{"compound": "SiO2 (amorphous, free surface OH: 1.4 nm⁻²)", "system": "etch step (*O)3Si(OH) + HF(g) + HF(g) → (*O)2SiF(OH) + *OH + HF(g) (HF breaking the Si-O back bond, with a second HF as the proton's relay), at the Si atom initially coordinated to four O atoms at 1.62, 1.63, 1.65 and 1.66 Å, breaking the 1.66 Å bond, 1.45 nm² supercell", "method": "transition-state theory on RPBE//r²SCAN+rVV10", "remark": "r2SCAN+rVV10 missed its lab check on barriers; a higher saddle may lie on the way; one patch of a glass that a learned potential made; one site of one small amorphous model; the barrier may be largely the molecule's release from another site; the surface is metastable, as it has a lower form", "log10(k/s⁻¹) for barrier crossing from the adsorbed state at 25 °C": -1.6, "log10(k/s⁻¹) for barrier crossing from the adsorbed state at 250 °C": 4.7}
{"compound": "a-Si3N4 with 4.3 NH2/nm² and 4.3 NH/nm²", "system": "etch step (*N)2(*NH)Si(NH2) + HF(g) → (*N)(*NH)SiF(NH2) + *NH (HF breaking the Si-N back bond (to *N), with a neighbouring group of the surface as the proton's relay), at the Si atom initially coordinated to four N atoms at 1.71, 1.71, 1.81 and 1.85 Å, breaking the 1.85 Å bond, 1.16 nm² supercell", "method": "HSE06-D3(BJ)//r²SCAN+rVV10", "remark": "one patch of a glass that a learned potential made; one site of one small amorphous model; the surface is metastable, as it has a lower form", "calculated electronic gap of the starting thin slab model, counting surface states [eV]": 4.34, "vacuum-aligned HOMO level of the starting slab [eV]": -5.17, "lowest unoccupied orbital energy of the initial slab on the absolute vacuum scale [eV]": -0.83}
{"compound": "BiSbTe3", "space_group": "#10", "system": "Ta_i defect, alloy with an ordered atomic arrangement", "method": "r²SCAN+rVV10", "remark": "the spin is unsure; a lower state may be missing", "unpaired electron number in the q = +5 state": 0.0, "unpaired electron number in the q = +2 state": 1, "unpaired electron number in the q = +1 state": 2}
{"compound": "the gas-phase addition MoO2Cl2 + HF → MoO(OH)Cl2F", "method": "PW6B95-D3(BJ)//ωB97X-D3(BJ)", "remark": "not checked against measurements", "activation enthalpy ΔH‡ at 298 K for the singlet pathway from isolated reactants [kJ/mol]": 56.5}
{"compound": "amorphous oxide with a metal composition of In:Ga:Zn = 2:3:1", "system": "Ga atom (with a share of the trapped electrons; neighbours O at 1.96, 1.96 and 1.99 Å; nearest metal Zn at 2.32 Å; 2.84 Å from the defect) at interstitial H (charge -1; as a hydroxyl; nearest metals In at 2.6 Å, Ga at 2.8 Å, In at 2.9 Å, Ga at 3.0 Å and In at 3.1 Å)", "method": "r2SCAN", "remark": "a learned potential made the glass; metals trap two of the electrons, and in HSE06 such forms are almost never as stable as charge +1; includes a lasting rearrangement of the glass", "increase in s-electron count within the atomic sphere relative to the same atom without the defect": 0.24}
{"compound": "clean (101)-oriented anatase-type TiO2 surface", "system": "surface Ti atom (bonded to 5 O, and to Cl of the adsorbate; 0.8 Å below the adsorbate-free surface's top heavy atom) beside intact adsorbed SiMe3Cl, adsorbed at an areal density of 0.86/nm²", "method": "PBEsol ΔSCF on r²SCAN+rVV10 geometries", "remark": "its lab check passed, but had no case like this; at best metastable, as a reacted form is lower; less sure for a transition metal in a compound", "EB(Ti 2p3/2) − EB(substrate Ti 2p3/2) [eV]": -0.06}
{"compound": "Ta(110) with 7.3×10¹⁴ cm⁻² F adsorbed on the terrace", "system": "etch step *TaO + *F → TaOF(g) (the Ta is an adatom, and takes F from the terrace), surface unit cell of 1.23 nm²", "method": "RPBE//r²SCAN+rVV10", "remark": "not checked against measurements", "E_rxn to the isolated products [eV]": 3.72, "reaction energy with the adsorbed products as the final state [eV]": -0.13, "energy to desorb the gaseous product [eV]": 3.85, "reaction energy to the adsorbed product in its lowest form found [eV]": -0.50, "energy to desorb the gaseous product from its lowest-energy adsorbed form found [eV]": 4.22}
{"compound": "diamond cubic Si", "space_group": "Fd-3m", "system": "Al on Si's site next to Au on Si's site, charge 0, spin 1, about C3v symmetry, nucleus: Si with 3 Si at 2.34 to 2.37 Å and 1 Al at 2.43 Å, 4.05 Å from the atom with the most spin, mean of 3 alike", "method": "PBEsol on HSE06 geometries", "remark": "the ground state is unsure", "Voronoi spin population of the atom [electrons]": 0.037}
{"compound": "heavily doped GaAs (F-43m) with 3.12% substitution of Ga by Mn ([Mn] = 6.9×10²⁰ cm⁻³)", "system": "non-SOC calculation, ordered array of charge-neutral dopants, undoped r2SCAN cell parameters, dopant point group -43m", "method": "LAK on r²SCAN geometries", "remark": "not checked against measurements", "fraction of the conduction band edge state on manganese [%]": 0.1, "CB edge exchange splitting (minority spin minus majority spin) [eV]": 0.001}
{"compound": "thermal ALD of CoSi2 on Co/Si-terminated CoSi2(110) from CoCl2, then SiH4", "system": "doses: 10 Pa for 2 s then 100 Pa for 10 s, with 5 s purges", "method": "a mean-field microkinetic model on r²SCAN+rVV10//rev-vdW-DF2 (worse than guessing on published processes)", "remark": "this model missed its lab check; growth may be false or begin too cold, as the functionals may put it too far downhill; growth from the precursor alone may be false; a dose's limit may be the assumed depth at some temperatures", "lower limit of the ALD temperature window (scanned from 50 to 400 °C) [°C]": 50, "highest temperature of the ALD window, scanned from 50 to 400 °C [°C]": 225}
{"compound": "the aqueous cleavage of the Si-Br bond of Si(SiH3)3-Br (a cluster model of silicon after a halogen's etch) by F⁻", "system": "6 further explicit waters, etchant at 1 mol/L, associative path", "method": "LC-ωPBE-D3(BJ)/SMD//B3LYP-D4", "remark": "this method missed its lab check; no saddle was found, so a constrained structure stands in for it", "free energy of the Si–F bond-forming transition state TS1 relative to the isolated reactants at 25 °C [kJ/mol]": 23.7, "ΔG(isolated reactants → transition state 2) for cleavage of the Si–Br bond at 25 °C [kJ/mol]": -24.6}
{"compound": "gaseous GeMe3(O2CH)", "system": "name: (formato)trimethylgermane", "method": "binary-encounter-Bethe (BEB) theory on Hartree-Fock orbitals with an ωB97M-V threshold", "remark": "this method missed its lab check", "maximum total electron-impact ionization cross section [Å²]": 16.0}